Computed values

Task: estimate the r2SCAN result for Cr4SiSe8 (space group F-43m).
Answer: largest local moment 2.90 μ_B, saturation magnetization 0.00 T and energy of the lowest non-ferromagnetic order relative to the ferromagnetic state -7 meV per magnetic atom

Task: estimate the r2SCAN result for Co7Mn (space group Fm-3m).
Answer: largest local moment 3.31 μ_B, saturation magnetization 2.07 T, abs(P(EF)) 57 % and energy of the lowest non-ferromagnetic order relative to the ferromagnetic state 123 meV per magnetic atom